Calculated properties

formula  symmetry  case  functional  remark  E<sub>f</sub> [eV]
Al<sub>2</sub>Ga<sub>4</sub>As<sub>5</sub>Sb  P1, triclinic  neutral Al on the Ga site (site 2 of 4), supercell size: 24 atoms, reference: pure elements  MACE-MPA-0 (machine-learned potential)  -  -0.28
Ca4Sn3GeN8  R-3m  neutral He interstitial, 32-atom cell, from the pure elements  PBEsol  -  2.06
Y6Si2PTe3  C2/m  neutral C interstitial, 36-atom cell, from the pure elements  HSE06  doubtful: it includes the strain energy of another functional's geometry  2.35
Ga<sub>6</sub>PAs<sub>2</sub>Sb<sub>3</sub>  Cm, monoclinic  neutral native Sb interstitial, supercell size: 36 atoms, reference: pure elements  optB88-vdW  doubtful: it includes the strain energy of another functional's geometry  4.06